Calculations on CaCu<sub>6</sub>As<sub>2</sub> (P4/mmm) with r²SCAN yield an ω<sub>p</sub> of 5.20 eV, a root mean square (RMS) electron velocity on the Fermi surface of 7.17 ×10⁵ m/s, a ρ<sub>0</sub> × λ of 14.1 ×10⁻¹⁶ Ω m², a ħω_p,min of 4.96 eV, an ω<sub>p</sub>,max of 5.32 eV and a ρλ along the most favorable axis of 13.6 ×10⁻¹⁶ Ω m².
With r2SCAN+rVV10, we obtain for C<sub>11</sub>H<sub>14</sub>ClN<sub>3</sub>O<sub>2</sub>S (P-1) an unsigned quadrupole coupling constant (QCC) of Cl of 69.1 MHz and a maximum chlorine nuclear quadrupole resonance (NQR) frequency of 34.7 MHz.
Calculations on BaMgIr (P4/nmm) with r²SCAN yield a Fermi-level DOS projected onto Ba 5d orbitals (per eV per Ba atom) of 0.53 and a Fermi-level DOS projected onto Ir 5d orbitals (per eV per Ir atom) of 0.39.
With r²SCAN, we obtain for MoCrP<sub>2</sub> (P6<sub>3</sub>/mmc) a Fermi-level DOS projected onto Mo 4d orbitals (per eV per Mo atom) of 0.42, a Fermi-level DOS projected onto Cr 3d orbitals (per eV per Cr atom) of 0.56 and a Fermi-level DOS projected onto P 3p orbitals (per eV per P atom) of 0.093.
With r²SCAN, we obtain for ScAgAuZn (F-43m) a bulk modulus of 111 GPa.
Calculations on CaAuIn (Pnma) with r²SCAN yield a D(E<sub>F</sub>) with spin-orbit interaction of 0.40 per eV per atom.
Calculations on La2Rh4PtGe3 (P-4m2) with r²SCAN yield an interband part of Im ε(ω) at a photon energy of 0.5 eV of 74, an interband part of Im ε(ω) at a photon energy of 0.75 eV of 40, an interband part of Im ε(ω) at a photon energy of 1 eV of 37, an interband part of Im ε(ω) at a photon energy of 1.25 eV of 32, an interband part of Im ε(ω) at a photon energy of 1.5 eV of 30 and an interband part of Im ε(ω) at a photon energy of 2 eV of 17.
With r²SCAN, we obtain for YbZnPb (P63mc) an ω<sub>p</sub> of 2.28 eV, a root mean square (RMS) electron velocity on the Fermi surface of 4.48 ×10⁵ m/s, a ρ<sub>0</sub> × λ of 45.3 ×10⁻¹⁶ Ω m², a ħω_p,min of 1.49 eV, an ω<sub>p</sub>,max of 2.59 eV and a ρλ along the most favorable axis of 36.5 ×10⁻¹⁶ Ω m².